DFT results

We ran PBEsol on Sb in a dilute Ag–Sb alloy at 290 °C and −0.2 GPa (remark: positive pressure is hydrostatic tension) and found that its relaxation volume of the solute is 6.74 Å^3 and its attempt rate is 2.10 THz.
We ran PBEsol on cadmium in silver at 400°C and found that its relaxation volume of the solute is 1.99 Å^3 and its attempt rate is 1.95 THz.